1. KCuP [P63/mmc]: r²SCAN+rVV10 formation energy -0.3 eV per atom
2. AgHgTe2Tl [No. 62]: r²SCAN+rVV10 formation energy -0.2 eV per atom
3. Mn2B6O11 [P4bm]: r²SCAN+U formation energy -2.4 eV per atom
4. MgPRb [No. 129]: r²SCAN formation energy -0.8 eV per atom